{"compound": "Sn3PbO8", "space_group": "Pm", "method": "HSE06 hybrid DFT", "computed band gap [eV]": 1.84}
{"compound": "MgSrSi4", "space_group": "P6/mmm, no. 191", "method": "GGA-PBEsol", "computed band gap [eV]": 0.00}
{"compound": "SnPtMg", "space_group": "F-43m, no. 216", "method": "GGA-PBEsol", "computed band gap [eV]": 0.00}
{"compound": "SnPb7Se4Te4", "space_group": "Pm", "system": "-1.6% biaxial strain in the (010) plane", "method": "r2SCAN+rVV10", "computed band gap [eV]": 0.35}
{"compound": "LiNbO3-type zinc metastannate", "space_group": "R3c, no. 161", "system": "-0.75% biaxial strain parallel to (11-20)", "method": "GGA-PBEsol", "computed band gap [eV]": 1.23, "expt.": "unstrained ZnSnO3 (R3c): band gap = 3.4 eV"}
{"compound": "MgPbSe2", "space_group": "Amm2, no. 38", "method": "r2SCANh", "computed band gap [eV]": 1.34}
{"compound": "IrFeMg", "space_group": "Imma, no. 74", "system": "90° spiral magnetic order", "method": "GGA-PBEsol", "computed band gap [eV]": 0.00}
{"compound": "HfZr2GeS8", "space_group": "C222", "method": "HSE06 hybrid DFT", "computed band gap [eV]": 1.22}
{"compound": "AsSb5", "space_group": "Cm", "method": "SCAN", "computed band gap [eV]": 0.00}
{"compound": "Ga3InP4", "space_group": "P3m1, no. 156", "method": "DD-RSH-CAM", "computed band gap [eV]": 1.69}
{"compound": "In6N2P3Sb", "space_group": "Pm", "system": "+0.5% biaxial strain in the (010) plane", "method": "r2SCAN meta-GGA", "computed band gap [eV]": 0.00}
{"compound": "Xe", "space_group": "Fm-3m", "method": "vdW-DF3-opt2", "computed band gap [eV]": 5.95, "expt.": "Xe (solid): band gap = 9.3 eV (solid, at zero pressure)"}
{"compound": "BaLi2SiSe4", "space_group": "I-42m, no. 121", "method": "HSE06 hybrid DFT", "computed band gap [eV]": 2.88, "expt.": "band gap = 2.47 eV (tetragonal)"}
{"compound": "InGa2PAs2", "space_group": "Imm2, no. 44", "method": "evGW0@PBEsol", "computed band gap [eV]": 1.29}
{"compound": "Cd2Hg3ZnS6", "space_group": "P3m1", "method": "AM05", "computed band gap [eV]": 0.23}
{"compound": "TaGeW2Si2", "space_group": "Amm2, no. 38", "system": "under 15 GPa pressure", "method": "r2SCAN meta-GGA", "computed band gap [eV]": 0.00}
{"compound": "IrPdBaSi2", "space_group": "I-4m2, no. 119", "method": "DFT-LDA", "computed band gap [eV]": 0.00}
{"compound": "germanium tetrafluoride", "space_group": "C2/c, no. 15", "method": "HSE06+D3(BJ)", "computed band gap [eV]": 8.35}
{"compound": "HfAgScS4", "space_group": "Imma, no. 74", "system": "with the lattice vectors of ScAgHfSe4", "method": "r2SCAN meta-GGA", "computed band gap [eV]": 1.32}
{"compound": "Al3ZnNiPtZr3", "space_group": "P-6, no. 174", "method": "HISS", "computed band gap [eV]": 0.00}
{"compound": "PbBa", "space_group": "P-1, no. 2", "method": "HSE06 hybrid DFT", "computed band gap [eV]": 0.00}
{"compound": "Pd2TiZr", "space_group": "P4/mmm, no. 123", "method": "GGA-PBEsol", "computed band gap [eV]": 0.00}
{"compound": "Zr8Co2N", "space_group": "C2/m", "method": "MS1", "computed band gap [eV]": 0.00}
{"compound": "CuAg3S2", "space_group": "I4_1/a, no. 88", "system": "-1.6% biaxial strain parallel to (001)", "method": "DD-r2SCANH", "computed band gap [eV]": 1.79, "expt.": "unstrained CuAg3S2 (tetragonal, I41/amd): band gap = 1.05 eV (298 K, direct, approximate value)"}